Calculated properties

AgYBaSe3(110) (Cmcm, No. 63), 8.1-Å-thick slab / r²SCAN+rVV10 / electron affinity (EA): 2.82 eV